First-principles data

DFT-PBEsol predicts that Mn substituting for Co in UCo2Ge2 (I4/mmm) (1 in 10) (remark: doubtful) has a lattice parameter along the a axis of 3.960 Å, a c lattice constant of 9.665 Å, a ⟨d⟩ from the doped site to its 4 NNs of 2.340 Å and a change in cell volume per atom of 0.191 %.